First-principles data

Compound, Case, Method, Remark, Energy change on moving the solute from a substitutional site in bulk Ru to the segregation site [eV]
Sn at the (10-11)[1-210] symmetric tilt grain boundary in hcp Ru, "substituting on the most compressed Ru site, one solute atom per 0.66 nm²", r²SCAN, this method missed its lab check, -0.22